DFT results

[r2SCAN on r2SCAN+rVV10 geometries] hydrogenated amorphous silicon nitride (SiN:H) with 20% H (modelled as Si44N62H26), reaction Si-H + H2 → Si-H + H2 of one molecule with one Si-H bond, lowest found in a search over such bonds (remark: the same calculation in r2SCAN+rVV10 missed its lab check on reaction energies; the glass is a bond-switching model; an exchange, so it measures only a rearrangement of the glass): reaction energy (relative to the gas-phase molecule and pristine glass, by-product in the gas phase, negative if exothermic) = 0.00 eV
[RPBE//rev-vdW-DF2] surface reaction TiBr4* + Al* → TiBr3* + AlBr* on the Al-terminated Al3Ti(110) surface (remark: the program warned about an electronic state): activation barrier with respect to the separately adsorbed reactants = 0.47 eV
[optB88-vdW//rev-vdW-DF2] reaction Al(N(CH3)2)(C2H5)* → Al(N(CH3)2)* + C2H5* on Al/Sc-terminated Al3Sc(111) (remark: this method puts whole depositions too far uphill): energy of reaction with all species adsorbed separately = 0.66 eV
[HSE06 on r2SCAN geometries] amorphous In-Zn-O with In:Zn = 1:3, Zn atom (bonded to 4 O; 3.39 Å from the defect) at an O vacancy (charge +2; the missing O was bonded to 2 In and 1 Zn; nearest metals In at 2.3 Å, Zn at 2.3 Å, In at 2.7 Å, Zn at 2.8 Å and Zn at 2.9 Å) (remark: such values missed their lab check; a learned potential made the glass): ⁶⁷Zn C_Q = 46.2 MHz